{"compound": "Pd diffusion along the (10-12)[1-210] symmetric tilt grain boundary in hcp Ru", "method": "r²SCAN", "remark": "this method missed its lab check", "energy of Pd in the substitutional position above its ground-state configuration there [eV]": 0.00, "substitutional palladium–ruthenium vacancy pair energy relative to the most stable palladium state there [eV]": 1.20}